When an O atom (bonded to 1 Ga and 3 Zn; 2.72 Å from the defect) at an O vacancy holding one H (charge +1; as H on metal; the missing O was bonded to 2 In and 2 Zn; nearest metals Zn at 1.8 Å, Zn at 1.8 Å, In at 2.6 Å, In at 2.7 Å and Ga at 2.8 Å) in a-InGaZnO4 (cooling rate 270 K/ps) is calculated with DFT (r2SCAN) (remark: not checked against measurements; a learned potential made the glass; without the cell's charged background, about 0.2 eV higher per unit of positive charge; with the core hole its sign may differ), the initial-state O 1s core-level shift (CLS) from the mean O binding energy in the defect-free film is 0.28 eV and the initial-state O 1s core-level shift (CLS) from the same atom's binding energy in the pristine structure is 0.02 eV.